monoclinic LuBiWO6 [C2/m]
functional: HSE
theoretical lowest direct bandgap: 3.67 eV
D_calc: 9.19 g cm⁻³
energy relative to competing phases: 42 meV/atom

tetragonal NaAlSiS4 [I-4]
functional: HSE
theoretical lowest direct bandgap: 4.94 eV
D_calc: 2.14 g cm⁻³

orthorhombic TiSnS3 [Pnma]
functional: r2SCAN+rVV10
theoretical lowest direct bandgap: 0.42 eV

tetragonal CuGaBr4 [P-42c]
functional: HSE
theoretical lowest direct bandgap: 3.34 eV

orthorhombic Cs2CaTe2 [Cmc21]
functional: GGA-PBE
theoretical lowest direct bandgap: 2.15 eV

cubic K2CoMnF6 [Fm-3m]
functional: r2SCAN+U
theoretical lowest direct bandgap: 3.59 eV

Na2Mg(CO3)2 [R-3]
functional: HSE
theoretical lowest direct bandgap: 6.68 eV

orthorhombic BaHgGeSe4 [Ama2]
functional: HSE
theoretical lowest direct bandgap: 2.13 eV
experiment: band gap = 2.49 eV (orthorhombic)

rhombohedral RbNdO2 [R-3m]
functional: HSE
remark: 4f levels left out
theoretical lowest direct bandgap: 4.86 eV

trigonal TlAlF6 [P-31c]
functional: PBE0
theoretical lowest direct bandgap: 6.20 eV
theoretical SOC-corrected band gap: 6.10 eV
D_calc: 5.59 g cm⁻³
energy relative to competing phases: 13 meV/atom

orthorhombic KBaLaI6 [Fdd2]
functional: HSE
theoretical lowest direct bandgap: 4.62 eV

LiPO3 [P212121]
functional: HSE
theoretical lowest direct bandgap: 7.67 eV
D_calc: 2.23 g cm⁻³
energy relative to competing phases: 31 meV/atom
experiment: LiPO3 (phase not stated): density = 2.55 g/cm³ (powder, 293 K)

tetragonal Mn3FeTe4 [I-42m]
functional: HSE
theoretical lowest direct bandgap: 2.68 eV

tetragonal CdSe (cadmium selenide) [P4/nmm]
functional: HSEsol
theoretical lowest direct bandgap: 1.65 eV
D_calc: 6.39 g cm⁻³
experiment: CdSe (P63mc): band gap = 1.8 eV (295 K); CdSe (hexagonal, P63mc): density = 5.655 g/cm³ (single crystal, 298 K)

rhombohedral InVI3 [R-3]
functional: r2SCAN+rVV10
theoretical lowest direct bandgap: 1.66 eV

orthorhombic GeP2H2 [Fdd2]
functional: HSE
theoretical lowest direct bandgap: 2.28 eV

rhombohedral Pb3Bi2Te6 [R-3m]
functional: r2SCAN+rVV10
theoretical lowest direct bandgap: 0.84 eV

IrSe2Br [Pnma]
functional: HSE
theoretical lowest direct bandgap: 0.72 eV

MnCrI4 [P21212]
functional: r2SCAN+U+rVV10
theoretical lowest direct bandgap: 1.30 eV

hexagonal CoReCl6 [P-6]
functional: r2SCAN+U+rVV10
theoretical lowest direct bandgap: 1.10 eV

orthorhombic LiScZr2O6 [Pmn21]
functional: HSE
theoretical lowest direct bandgap: 5.79 eV

K4BaU3O12 [Im-3m]
functional: r2SCAN+rVV10
theoretical lowest direct bandgap: 2.31 eV

rhombohedral Ag2YBiS4 [R-3m]
functional: HSE
theoretical lowest direct bandgap: 2.04 eV

cubic KLiS [P213]
functional: HSE
theoretical lowest direct bandgap: 3.94 eV